With PBEsol, we obtain for the (010) surface of CeSi (Pnma) (5.8 Å film) a surface energy γ of 1.2 J/m². Calculations on TiSiGe(001) surface (P2/c, monoclinic) (6.0 Å film) with SevenNet-0 (machine-learned potential) yield a surface energy γ of 1.0 J/m². Calculations on zinc-blende AlP(110) surface (13.5 Å film) with PET-OMAD-S (machine-learned potential) yield a surface energy γ of 1.0 J/m². Calculations on the (001) surface of C49 HfSi2 (Cmcm) (5.5 Å film) with MACE-MPA-0 (machine-learned potential) yield a surface energy γ of 1.9 J/m². Calculations on L10 NiFe(110) surface (P4/mmm, tetragonal) (8.9 Å film) with PBE yield a surface energy γ of 2.4 J/m². Calculations on MnCo(11-20) surface (P-6m2, hexagonal) (8.5 Å film) with PBEsol (remark: doubtful) yield a surface energy γ of 3.8 J/m². With SevenNet-l3i5+D3(BJ) (machine-learned potential), we obtain for AgAlO₂(010) surface (Pna2₁, orthorhombic) (10.3 Å film) a surface energy γ of 1.6 J/m². With PBE, we obtain for dhcp Cu(10-10) surface (6.7 Å film) a surface energy γ of 1.4 J/m². In experiments on Cu (Fm-3m), the mean surface energy is 1.67 J/m² (solid-vapour, used for boundary data at 1065 C). With PBEsol, we obtain for CaYAsS(110) surface (P4/mmm, tetragonal) (11.4 Å film) a surface energy γ of 0.7 J/m². Calculations on TiB(010) surface (Pnma, orthorhombic) (9.1 Å film) with LDA (VWN) (remark: doubtful: it includes the strain energy of another functional's geometry) yield a surface energy γ of 3.7 J/m². With LDA, we obtain for the (001) surface plane of nisbite (NiSb₂) (11.7 Å film) a surface energy γ of 1.3 J/m². With r2SCAN, we obtain for the (100) surface of FeCoNi (C2/m) (5.9 Å film) (remark: doubtful: it includes the strain energy of another functional's geometry) a surface energy γ of 2.0 J/m². With LDA, we obtain for Zr₂Al(101) surface (I4/mcm, tetragonal) (12.7 Å film) (remark: doubtful: it includes the strain energy of another functional's geometry) a surface energy γ of 1.9 J/m². Calculations on alpha-Fe(111) surface (8.9 Å film) with EAM (force field) yield a surface energy γ of 2.7 J/m². As measured, Fe (δ, Im-3m) has a mean surface energy of 2.08 J/m² (polycrystal). Calculations on the (100) surface of TiVO4 (P-421m) (4.6 Å film) with PW91 (remark: doubtful: it includes the strain energy of another functional's geometry) yield a surface energy γ of 0.8 J/m². Calculations on C54 TiSi₂(001) surface (Fddd, orthorhombic) (8.5 Å film) with MACE-MPA-0 (machine-learned potential) yield a surface energy γ of 1.8 J/m². Calculations on CoAgAl₂(110) surface (P4/mmm, tetragonal) (6.0 Å film) with PET-OMat-S (machine-learned potential) yield a surface energy γ of 1.4 J/m². With PET-MAD-S 1.6 (machine-learned potential), we obtain for WGeSi(010) surface (Cmcm, orthorhombic) (16.1 Å film) a surface energy γ of 1.6 J/m². With revPBE, we obtain for Sb₄SeTe₅(010) surface (C2/m, monoclinic) (4.2 Å film) (remark: doubtful: it includes the strain energy of another functional's geometry) a surface energy γ of 0.1 J/m². With SevenNet-0 (machine-learned potential), we obtain for the (110) surface of Co (Fm-3m) (5.0 Å film) a surface energy γ of 2.4 J/m². Experimentally, Co (Fm-3m) has a mean surface energy of 2.282 J/m² (high temperature, near melting point). With PET-OMat-S (machine-learned potential), we obtain for costibite CoSbS(100) surface (8.9 Å film) a surface energy γ of 0.9 J/m². With r2SCAN+rVV10, we obtain for Al₅P₂As₃(100) surface (I-4m2, tetragonal) (7.9 Å film) (remark: doubtful: it includes the strain energy of another functional's geometry) a surface energy γ of 1.0 J/m². Calculations on CoB(001) surface (Pnma, orthorhombic) (7.8 Å film) with vdW-DF-cx (remark: doubtful: it includes the strain energy of another functional's geometry) yield a surface energy γ of 3.9 J/m². Calculations on CuAl₇(11-20) surface (R-3m, rhombohedral) (5.7 Å film) with EAM (force field) yield a surface energy γ of 1.1 J/m².